Computed values

r²SCAN+rVV10 gives the band of the O-H stretch of hydrogen-bonded OH bonded to Si (the higher in wavenumber of 2 such; one mode per cell) at the reacting site after the step O-SiH3* + H2O → O-SiH2(OH)* + H2 (earlier: SiH3(NiPr2) binds at O-H and loses NiPr2 as HNiPr2) on low-cristobalite SiO₂(101) (single-silanol coverage: 4.9 nm⁻²) (1.6 nm² cell) (remark: the product may have lower forms) an average length of the stretching bonds of 0.973 Å, an axial component of the bond's Cartesian interatomic force constant of 44.2 eV/Å² and a H···O hydrogen-bond length of 1.94 Å.